First-principles data

compound & symmetry & system & theory & calculated band gap [eV] \\
\hline
Si$_2$SO$_3$ & C2 & ordered, space group C2, 38% unlike pairs & GW (G0W0@HSE06) & 7.56 \\
Mn$_6$Fe$_3$Co$_2$Ni & Cm & (001) plane strained biaxially by +1.5%, remaining dimensions unchanged & HSEsol & 0.00 \\